Calculated properties

Formula & System & Functional & Remark & Result \\
\hline
rutile TiO2 with 2 W for Ti and 1 Ti vacancy in 8 formula units & lowest arrangement found, stress-free, space group C2/m, the ideal rutile cell's axes a ≤ b, single domain at 0 K and fixed strain & r2SCAN+rVV10 with PBEsol's Born charges and ε∞ & this method missed its lab check; its symmetry isn't settled; undoped rutile TiO2 comes out much too soft & permittivity between fields of ±1 MV/cm (along b) 93.1; polarization induced by 1 MV/cm (along b) 8.16 μC/cm²; energy density stored at 1 MV/cm (along b) 3.97 J/cm³ \\
TiO2 with a rutile-type crystal structure & (101) film at +1% biaxial strain, space group P1, the ideal rutile cell's axes, single domain at 0 K and fixed strain & PBEsol & the same calculation in r2SCAN+rVV10 missed its lab check; its symmetry isn't settled; undoped rutile TiO2 comes out much too soft & permittivity between fields of ±1 MV/cm (normal to the film) 403; polarization induced by 1 MV/cm (normal to the film, in the stiffer sense) 35.57 μC/cm²; energy density stored at 1 MV/cm (normal to the film, in the stiffer sense) 11.90 J/cm³ \\
La-doped, O-deficient anatase TiO2 (2 La_Ti + 1 V_O in 8 f.u.) & lowest-energy config. found, stress = 0, SG P1, ideal anatase axes, a ≤ b, single domain, const. strain, T = 0 K & r2SCAN+rVV10 with PBEsol's Born charges and ε∞ & this method missed its lab check; the anatase cell is probably only metastable; the anatase cell is partly reconstructed & permittivity between fields of ±1 MV/cm (along a) 25.9; polarization induced by 1 MV/cm (along a, in the stiffer sense) 2.18 μC/cm²; energy density stored at 1 MV/cm (along a, in the stiffer sense) 1.09 J/cm³; polarization induced by 1 MV/cm (along a, in the softer sense) 2.22 μC/cm²; energy density stored at 1 MV/cm (along a, in the softer sense) 1.11 J/cm³ \\
(111) MgO/BeO superlattice in the rock-salt structure & period of 5 + 1 cation planes, relaxed to zero stress, C2/m, pseudocubic frame with a ≤ b ≤ c, mechanically clamped single-domain response at 0 K & r2SCAN+rVV10 with PBEsol's Born charges and ε∞ & not checked against measurements; r2SCAN+rVV10 misses the rise in permittivity seen in real (Be,Mg)O films & permittivity between fields of ±1 MV/cm (normal to the layers) 8.76; polarization induced by 1 MV/cm (normal to the layers) 0.69 μC/cm²; energy density stored at 1 MV/cm (normal to the layers) 0.34 J/cm³ \\
rutile-type TiO2 with 1 Sb on the Ti sublattice and 1 N on the O sublattice per 8-formula-unit cell & lowest-energy ordering found, stress-free Imm2 structure, ideal rutile setting with a ≤ b, clamped single-domain response at 0 K & LDA & the same calculation in r2SCAN+rVV10 missed its lab check; functionals disagree on how polar it is; undoped rutile TiO2 comes out much too soft & permittivity between fields of ±1 MV/cm (along c) 150; polarization induced by 1 MV/cm (along c) 13.22 μC/cm²; energy density stored at 1 MV/cm (along c) 6.27 J/cm³ \\
anatase TiO2 with 1 Bi for Ti and 1 Ta for Ti in 8 formula units & lowest arrangement found, stress-free, space group P1, the ideal anatase cell's axes a ≤ b, single domain at 0 K and fixed strain & LDA & the same calculation in r2SCAN+rVV10 missed its lab check; the cell is polar, so this may be a frozen ferroelectric's response & permittivity between fields of ±1 MV/cm (along a) 44.9; polarization induced by 1 MV/cm (along a, in the stiffer sense) 3.82 μC/cm²; energy density stored at 1 MV/cm (along a, in the stiffer sense) 1.89 J/cm³; polarization induced by 1 MV/cm (along a, in the softer sense) 3.95 μC/cm²; energy density stored at 1 MV/cm (along a, in the softer sense) 1.98 J/cm³ \\
YScO3 perovskite & orthorhombic Pnma, pseudocubic axes a ≤ b ≤ c, single domain at 0 K, cell clamped at its zero-stress geometry & LDA & not checked against measurements & permittivity between fields of ±1 MV/cm (along c) 30.8; polarization induced by 1 MV/cm (along c) 2.64 μC/cm²; energy density stored at 1 MV/cm (along c) 1.32 J/cm³ \\
rutile TiO2–ZrO2 with (100) superlattice ordering & 5 and 1 cation planes in turn, stress-free, space group P2, the ideal rutile cell's axes, single domain at 0 K and fixed strain & LDA & the same calculation in r2SCAN+rVV10 missed its lab check; the rutile cell can't hold a distortion that may lower it; functionals disagree on how polar it is; the cell is polar, so this may be a frozen ferroelectric's response; its symmetry isn't settled; undoped rutile TiO2 comes out much too soft & permittivity between fields of ±1 MV/cm (normal to the layers) 121; polarization induced by 1 MV/cm (normal to the layers) 10.61 μC/cm²; energy density stored at 1 MV/cm (normal to the layers) 5.23 J/cm³ \\
rutile TiO2 with 1 V for Ti and 1 N for O in 8 formula units & lowest arrangement found, stress-free, space group Cm, the ideal rutile cell's axes a ≤ b, single domain at 0 K and fixed strain & PBEsol & the same calculation in r2SCAN+rVV10 missed its lab check; the cell is polar, so this may be a frozen ferroelectric's response; undoped rutile TiO2 comes out much too soft & permittivity between fields of ±1 MV/cm (along c) 233; polarization induced by 1 MV/cm (along c, in the stiffer sense) 15.62 μC/cm²; energy density stored at 1 MV/cm (along c, in the stiffer sense) 6.86 J/cm³; polarization induced by 1 MV/cm (along c, in the softer sense) 25.40 μC/cm²; energy density stored at 1 MV/cm (along c, in the softer sense) 12.50 J/cm³ \\
perovskite PbTiO3 & (001) film at -1% biaxial strain, space group Cm, pseudocubic axes a ≤ b, single domain at 0 K and fixed strain & PBEsol & the same calculation in r2SCAN+rVV10 missed its lab check; functionals give different space groups; the field probably drives it into or near another form; the cell is polar, so this may be a frozen ferroelectric's response & permittivity between fields of ±1 MV/cm (normal to the film) 206; polarization induced by 1 MV/cm (normal to the film, in the stiffer sense) 12.78 μC/cm²; energy density stored at 1 MV/cm (normal to the film, in the stiffer sense) 5.96 J/cm³ \\
Be-substituted rocksalt MgO (4 Be_Mg per 16-f.u. cell) & lowest arrangement found, stress-free, space group Pmn21, pseudocubic axes a ≤ b ≤ c, single domain at 0 K and fixed strain & r2SCAN+rVV10 with PBEsol's Born charges and ε∞ & not checked against measurements; r2SCAN+rVV10 misses the rise in permittivity seen in real (Be,Mg)O films & permittivity between fields of ±1 MV/cm (along c) 8.63; polarization induced by 1 MV/cm (along c) 0.68 μC/cm²; energy density stored at 1 MV/cm (along c) 0.34 J/cm³ \\
perovskite-type SrTiO3 in which lanthanum replaces 1 of the strontium atoms and nitrogen replaces 1 of the oxygen atoms in 4 formula units & lowest-energy configuration found, zero stress, space group P1, pseudocubic axes a ≤ b ≤ c, single-domain response at 0 K and constant strain & LDA & the same calculation in r2SCAN+rVV10 missed its lab check; the cell is polar, so this may be a frozen ferroelectric's response; omits the quantum motion that keeps real SrTiO3 non-polar & permittivity between fields of ±1 MV/cm (along a) 139; polarization induced by 1 MV/cm (along a, in the stiffer sense) 11.04 μC/cm²; energy density stored at 1 MV/cm (along a, in the stiffer sense) 4.90 J/cm³; polarization induced by 1 MV/cm (along a, in the softer sense) 13.36 μC/cm²; energy density stored at 1 MV/cm (along a, in the softer sense) 6.11 J/cm³ \\
CaTiO3 perovskite & (001) film at -3% biaxial strain, space group Pm, pseudocubic axes a ≤ b, single domain at 0 K and fixed strain & PBEsol & the same calculation in r2SCAN+rVV10 missed its lab check; the cell is polar, so this may be a frozen ferroelectric's response; r2SCAN+rVV10 overestimates undoped CaTiO3's permittivity & permittivity between fields of ±1 MV/cm (normal to the film) 37.8; polarization induced by 1 MV/cm (normal to the film, in the stiffer sense) 3.02 μC/cm²; energy density stored at 1 MV/cm (normal to the film, in the stiffer sense) 1.47 J/cm³ \\
Ruddlesden-Popper Sr3Zr2O7 & (001) film at 0% biaxial strain, space group Cmc21, the ideal Ruddlesden-Popper cell's axes a ≤ b, single domain at 0 K and fixed strain & r2SCAN+rVV10 with PBEsol's Born charges and ε∞ & not checked against measurements & permittivity between fields of ±1 MV/cm (normal to the film) 18.2; polarization induced by 1 MV/cm (normal to the film) 1.52 μC/cm²; energy density stored at 1 MV/cm (normal to the film) 0.76 J/cm³ \\
rutile-structured TiO2 with 2 yttrium substituted for titanium and 1 missing oxygen atom per 8 formula units & most stable candidate in the search, -2% biaxially strained (110) layer with Cm symmetry, rutile prototype axes with b ≥ a, monodomain at 0 K with no strain relaxation & PBEsol & the same calculation in r2SCAN+rVV10 missed its lab check; for one orientation of the dopants; the cell is polar, so this may be a frozen ferroelectric's response; its symmetry isn't settled; undoped rutile TiO2 comes out much too soft & permittivity between fields of ±1 MV/cm (normal to the film) 16.2; polarization induced by 1 MV/cm (normal to the film, in the stiffer sense) 1.33 μC/cm²; energy density stored at 1 MV/cm (normal to the film, in the stiffer sense) 0.66 J/cm³ \\
RP Sr4Ti3O10 & (001) film at 0% biaxial strain, space group Cmce, the ideal Ruddlesden-Popper cell's axes a ≤ b, single domain at 0 K and fixed strain & r2SCAN+rVV10 with PBEsol's Born charges and ε∞ & this method missed its lab check; its symmetry isn't settled & permittivity between fields of ±1 MV/cm (normal to the film) 37.8; polarization induced by 1 MV/cm (normal to the film) 3.25 μC/cm²; energy density stored at 1 MV/cm (normal to the film) 1.62 J/cm³ \\
TiO2 anatase & (001) film strained 50% of the way to the lattice of CaRuO3, space group I41/amd, the ideal anatase cell's axes a ≤ b, single domain at 0 K and fixed strain & LDA & the same calculation in r2SCAN+rVV10 missed its lab check & permittivity between fields of ±1 MV/cm (normal to the film) 27.3; polarization induced by 1 MV/cm (normal to the film) 2.33 μC/cm²; energy density stored at 1 MV/cm (normal to the film) 1.16 J/cm³ \\
perovskite BaTiO3 with 3 Ca for Ba in 8 formula units & one quasi-random cell, stress-free, space group Pmm2, pseudocubic axes a ≤ b ≤ c, single domain at 0 K and fixed strain & LDA & the same calculation in r2SCAN+rVV10 missed its lab check; the perovskite cell's tilts and polarity may come from its cation order; the cell is polar, so this may be a frozen ferroelectric's response & permittivity between fields of ±1 MV/cm (along a) 135; polarization induced by 1 MV/cm (along a) 11.85 μC/cm²; energy density stored at 1 MV/cm (along a) 5.43 J/cm³ \\
Sr-site co-substituted SrTiO3 perovskite (1 Bi + 1 Li, 4-f.u. cell) & most stable configuration found, fully relaxed, Pm symmetry, pseudocubic a ≤ b ≤ c, clamped single-domain values at 0 K & PBEsol & the same calculation in r2SCAN+rVV10 missed its lab check; the cell is polar, so this may be a frozen ferroelectric's response; omits the quantum motion that keeps real SrTiO3 non-polar & permittivity between fields of ±1 MV/cm (along b) 93.0; polarization induced by 1 MV/cm (along b) 8.15 μC/cm²; energy density stored at 1 MV/cm (along b) 4.07 J/cm³ \\
rutile-structured TiO2 with 2 aluminum substituted for titanium and 1 missing oxygen atom per 8 formula units & most stable candidate in the search, -2% biaxially strained (110) layer with Cm symmetry, rutile prototype axes with b ≥ a, monodomain at 0 K with no strain relaxation & PBEsol & the same calculation in r2SCAN+rVV10 missed its lab check; undoped rutile TiO2 comes out much too soft & permittivity between fields of ±1 MV/cm (normal to the film) 22.5; polarization induced by 1 MV/cm (normal to the film, in the stiffer sense) 1.86 μC/cm²; energy density stored at 1 MV/cm (normal to the film, in the stiffer sense) 0.92 J/cm³ \\
rutile TiO2 with 2 Ti replaced by Zn and 2 oxygen vacancies in a supercell of 8 formula units & energetically most favorable arrangement found, no external stress, P1 space group, axes of the rutile parent cell with a ≤ b, single-domain fixed-cell response at 0 K & r2SCAN+rVV10 with PBEsol's Born charges and ε∞ & this method missed its lab check; the rutile cell is probably only metastable; the cell is polar, so this may be a frozen ferroelectric's response; undoped rutile TiO2 comes out much too soft & permittivity between fields of ±1 MV/cm (along a) 36.5; polarization induced by 1 MV/cm (along a, in the stiffer sense) 3.10 μC/cm²; energy density stored at 1 MV/cm (along a, in the stiffer sense) 1.52 J/cm³; polarization induced by 1 MV/cm (along a, in the softer sense) 3.19 μC/cm²; energy density stored at 1 MV/cm (along a, in the softer sense) 1.62 J/cm³ \\
rutile TiO2 with 1 Be_Ti and 2 H_i per 16-f.u. cell & energetically most favorable arrangement found, no external stress, P1 space group, axes of the rutile parent cell with a ≤ b, single-domain fixed-cell response at 0 K & r2SCAN+rVV10 with PBEsol's Born charges and ε∞ & this method missed its lab check; the rutile cell is partly reconstructed; the rutile cell can't hold a distortion that may lower it; the cell is polar, so this may be a frozen ferroelectric's response; undoped rutile TiO2 comes out much too soft & permittivity between fields of ±1 MV/cm (along c) 170; polarization induced by 1 MV/cm (along c, in the stiffer sense) 14.78 μC/cm²; energy density stored at 1 MV/cm (along c, in the stiffer sense) 6.91 J/cm³; polarization induced by 1 MV/cm (along c, in the softer sense) 15.07 μC/cm²; energy density stored at 1 MV/cm (along c, in the softer sense) 7.13 J/cm³ \\
perovskite GdAlO3 & stress-free, space group Pnma, pseudocubic axes a ≤ b ≤ c, single domain at 0 K and fixed strain & PBEsol & not checked against measurements & permittivity between fields of ±1 MV/cm (along c) 17.9; polarization induced by 1 MV/cm (along c) 1.49 μC/cm²; energy density stored at 1 MV/cm (along c) 0.75 J/cm³ \\
perovskite CaTiO3 with 1 Mg for Ti and 1 O vacancy in 8 formula units & lowest arrangement found, stress-free, space group P1, pseudocubic axes a ≤ b ≤ c, single domain at 0 K and fixed strain & PBEsol & the same calculation in r2SCAN+rVV10 missed its lab check; the cell is polar, so this may be a frozen ferroelectric's response; r2SCAN+rVV10 overestimates undoped CaTiO3's permittivity & permittivity between fields of ±1 MV/cm (along b) 126; polarization induced by 1 MV/cm (along b, in the stiffer sense) 7.88 μC/cm²; energy density stored at 1 MV/cm (along b, in the stiffer sense) 3.40 J/cm³; polarization induced by 1 MV/cm (along b, in the softer sense) 14.27 μC/cm²; energy density stored at 1 MV/cm (along b, in the softer sense) 5.28 J/cm³ \\
(Ba, Ta) co-doped anatase TiO2 (1 Ba_Ti + 2 Ta_Ti in 8 f.u.) & lowest-energy config. found, stress = 0, SG P2, ideal anatase axes, a ≤ b, single domain, const. strain, T = 0 K & LDA & the same calculation in r2SCAN+rVV10 missed its lab check & permittivity between fields of ±1 MV/cm (along b) 35.8; polarization induced by 1 MV/cm (along b, in the stiffer sense) 3.02 μC/cm²; energy density stored at 1 MV/cm (along b, in the stiffer sense) 1.50 J/cm³; polarization induced by 1 MV/cm (along b, in the softer sense) 3.14 μC/cm²; energy density stored at 1 MV/cm (along b, in the softer sense) 1.58 J/cm³ \\
TiO2 with a rutile-type crystal structure & (001) layer at 25% of the full epitaxial strain imposed by WO2, I-4 symmetry, ideal rutile setting with a ≤ b, single-domain response at constant strain and 0 K & LDA & the same calculation in r2SCAN+rVV10 missed its lab check; its symmetry isn't settled; undoped rutile TiO2 comes out much too soft & permittivity between fields of ±1 MV/cm (normal to the film) 375; polarization induced by 1 MV/cm (normal to the film) 33.09 μC/cm²; energy density stored at 1 MV/cm (normal to the film) 12.96 J/cm³ \\
rutile-structured TiO2 with 2 gallium substituted for titanium and 1 missing oxygen atom per 24 formula units & lowest arrangement found, stress-free, space group Amm2, the ideal rutile cell's axes a ≤ b, single domain at 0 K and fixed strain & LDA & the same calculation in r2SCAN+rVV10 missed its lab check; the cell is polar, so this may be a frozen ferroelectric's response; undoped rutile TiO2 comes out much too soft & permittivity between fields of ±1 MV/cm (along c) 220; polarization induced by 1 MV/cm (along c) 19.40 μC/cm²; energy density stored at 1 MV/cm (along c) 8.43 J/cm³ \\
perovskite-type SrTiO3 in which magnesium replaces 1 of the titanium atoms and lanthanum replaces 2 of the strontium atoms in 4 formula units & lowest-energy configuration found, zero stress, space group P1, pseudocubic axes a ≤ b ≤ c, single-domain response at 0 K and constant strain & LDA & the same calculation in r2SCAN+rVV10 missed its lab check; the cell is polar, so this may be a frozen ferroelectric's response; omits the quantum motion that keeps real SrTiO3 non-polar & permittivity between fields of ±1 MV/cm (along c) 86.6; polarization induced by 1 MV/cm (along c, in the stiffer sense) 7.29 μC/cm²; energy density stored at 1 MV/cm (along c, in the stiffer sense) 3.39 J/cm³; polarization induced by 1 MV/cm (along c, in the softer sense) 7.87 μC/cm²; energy density stored at 1 MV/cm (along c, in the softer sense) 3.75 J/cm³ \\
Hf-alloyed anatase TiO2 with 1 Hf on the Ti sublattice per 8 formula units & stress-free, space group P-42m, the ideal anatase cell's axes a ≤ b, single domain at 0 K and fixed strain & LDA & the same calculation in r2SCAN+rVV10 missed its lab check & permittivity between fields of ±1 MV/cm (along b) 59.1; polarization induced by 1 MV/cm (along b) 5.15 μC/cm²; energy density stored at 1 MV/cm (along b) 2.53 J/cm³ \\
rutile-type TiO2 with 1 Bi on the Ti sublattice and 1 F on the O sublattice per 8-formula-unit cell & lowest-energy config. found, zero-stress cell, s.g. Cm, ideal-rutile axes a ≤ b, monodomain, const. strain, 0 K & LDA & the same calculation in r2SCAN+rVV10 missed its lab check; undoped rutile TiO2 comes out much too soft & permittivity between fields of ±1 MV/cm (along c) 65.5; polarization induced by 1 MV/cm (along c, in the stiffer sense) 5.66 μC/cm²; energy density stored at 1 MV/cm (along c, in the stiffer sense) 2.82 J/cm³; polarization induced by 1 MV/cm (along c, in the softer sense) 5.76 μC/cm²; energy density stored at 1 MV/cm (along c, in the softer sense) 2.89 J/cm³ \\
perovskite BaSnO3 & (110) film at 0% biaxial strain, space group C2/m, pseudocubic axes a ≤ b, single domain at 0 K and fixed strain & PBEsol & not checked against measurements; its symmetry isn't settled; the gap is narrow, which makes responses unsure & permittivity between fields of ±1 MV/cm (normal to the film) 21.8; polarization induced by 1 MV/cm (normal to the film) 1.84 μC/cm²; energy density stored at 1 MV/cm (normal to the film) 0.92 J/cm³ \\
perovskite (BaTiO3)_8 containing 2 substitutional Ca at Ba positions & single SQS realization, relaxed to zero stress then held at constant strain, P4mm symmetry, a ≤ b ≤ c in the pseudocubic frame, monodomain state at 0 K & LDA & the same calculation in r2SCAN+rVV10 missed its lab check; the perovskite cell's tilts and polarity may come from its cation order; the cell is polar, so this may be a frozen ferroelectric's response & permittivity between fields of ±1 MV/cm (along b) 175; polarization induced by 1 MV/cm (along b) 15.43 μC/cm²; energy density stored at 1 MV/cm (along b) 5.93 J/cm³ \\